Within PBE+D3(BJ), TaWSSe3 (P3m1) (+1.5% biaxial strain in the (0001) plane) is found to have an electronic density of states near the Fermi level (within about 0.2 eV) of 0.432 states/eV per atom, a strain energy of 6.039 meV/atom and a direction-averaged in-plane stress σ$_{ip}$ (positive for tension) of 3.318 GPa.